- monoclinic InScGe₂O₇ in C2, C2 ordering, 33% unlike pairs: HSE06 (remark: doubtful: this method may have relaxed the cell to another structure than the given one) cell volume per atom 12.7 A^3/atom
- tetragonal BaCeMn₂O₆ (barium cerium manganese oxide) in P4/mmm: PBEsol cell volume per atom 11.5 A^3/atom
- magnesium scandium sulfide thiospinel, -1.5% axial strain in the [001] direction: PBEsol density ρ 2.724 g cm⁻³, mean nearest-neighbour distance 2.470 angstrom, d_min(Sc–first shell) 2.556 angstrom, distance from Sc to its farthest first-shell neighbor 2.566 angstrom, average transverse strain 0.615 %
- cubic Mn-Ga compound MnGa₄ in Im3̄m, [110]–[001] shear strain: +3%: LDA (remark: not the ground state) magnetization M 0.08 μ_B/atom
- tetragonal CaPbMo₂O₈ (calcium lead molybdenum oxide) in I4̄: PBEsol min. optical phonon freq. at Γ (imag. as negative) 84.61 cm^-1, mean high-frequency relative permittivity 4.825, E_onset (α = 10 μm⁻¹) 2.932 eV, reflectance at 589 nm 19.72 %, index of refraction at 589 nm 2.598, Im(ñ) at 589 nm 0.000
- trigonal Sr-Mg-Ag-In compound SrMgAg₂In₂ in P3̄m1, under biaxial strain of +1% in the (0001) plane: PET-OMat-S (machine-learned potential) cell volume per atom 25.8 A^3/atom
- orthorhombic Ir-Co compound IrCo₃ in Imm2: AM05 DOS near EF (about ±0.2 eV) 1.114 states/eV per atom, average band velocity magnitude at EF 2.725 10⁵ m/s, spin polarization near EF -15.20 %, maximum atom-resolved spin moment 1.637 Bohr magnetons
- cubic Ti-V-Cr-Ir compound Ti₈V₃CrIr₄ in Pm3̄m: r²SCAN magnetization M 0.41 μ_B/atom